Task: estimate the LDA result for In2NAs (space group #156).
Answer: calculated bandgap 0.00 eV